DFT results

clean TiN(100) slab, Cl atom (in Cl4W; bonded to W, and to Ti of the surface; one of 4 alike) of the adsorbed product of the step WCl5 → WCl4* + Cl*, adsorbed at an areal density of 0.86/nm²; RPBE ΔSCF on r2SCAN+rVV10 geometries (remark: its lab check passed, but had no case like this; may be in another magnetic state; the product may have lower forms); core-level Cl 2p3/2 binding energy (from the Fermi level, calibrated to one measured line): 199.15 eV
bare Ta(110), Cl atom (in ClH2Si; bonded to Si) of the adsorbed product of the step SiH2Cl2 → SiH2Cl* + Cl*, coverage 0.81 per nm²; PBEsol ΔSCF on r2SCAN+rVV10 geometries (remark: its lab check passed, but had no case like this; the product may have lower forms); core-level Cl 2p3/2 binding energy (from the Fermi level, calibrated to one measured line): 199.16 eV